Computed values

| Crystal | System | Functional | Result |
|---|---|---|---|
| polar orthorhombic (Pca21) Hf₀.₅Zr₀.₅O₂ with Gd on 6.25% of the cation sites and compensating vacancies on 1.56% of the O sites | (111) epitaxial film, -3% biaxial strain, alloy modeled by one Hf₁₅Zr₁₅Gd₂O₆₃ SQS | r2SCAN+rVV10 | ECN(Gd) 6.4; average bond length of Gd 2.273 Å; ECN(Hf) 6.7; average bond length of Hf 2.109 Å; ECN(Zr) 6.6; average bond length of Zr 2.120 Å |
| polar orthorhombic (Pca21) ZrO2 with Gd on 6.25% of the cation sites and compensating vacancies on 1.56% of the O sites | clamped to the polar phase's (001) plane at +1% biaxial strain, in its own lowest orientation, one quasi-random Zr30Gd2O63 cell | r2SCAN+rVV10 | ECN(Gd) 6.9; average bond length of Gd 2.329 Å; ECN(Zr) 6.6; average bond length of Zr 2.146 Å; ECN(O) 3.3; average bond length of O 2.151 Å |
| monoclinic (P21/c) HfO2 with Gd on 6.25% of the cation sites and compensating vacancies on 1.56% of the O sites | clamped to the polar phase's (001) plane at 0% biaxial strain, in its own lowest orientation, one quasi-random Hf30Gd2O63 cell | r2SCAN+rVV10 | ECN(Gd) 6.8; average bond length of Gd 2.287 Å; ECN(Hf) 6.6; average bond length of Hf 2.121 Å; ECN(O) 3.4; average bond length of O 2.128 Å |